First-principles data

At the DFT (r2SCAN) level, HfTi2Ni2Pd2As4 (No. 6) shows an electric field gradient Vzz at Hf of -12.2 ×10²¹ V/m², a η of the EFG at Hf of 0.20, an absolute value of eQV_zz/h at the hafnium nucleus of 996 MHz and a position of the highest-frequency peak in the hafnium NQR spectrum of 213 MHz.
At the DFT (r2SCAN) level, Zr3Mn2In3 (No. 189) shows a small-sphere absorption in water over the 400–700 nm range of 15 μm²/μm³ and a small-sphere absorption in water over the 700–1350 nm range of 4.7 μm²/μm³.
According to DFT (r2SCAN), Sc2TiIr3 (No. 123) has a dNN(Ti–Ir) of 2.66 Å and a dNN(Sc–Ir) of 2.76 Å.
At the DFT (r2SCAN) level, Hf2Fe2In (No. 65) shows a shortest Fe–Fe bond length of 2.32 Å, a dNN(Hf–Fe) of 2.68 Å and a dNN(Fe–In) of 2.78 Å.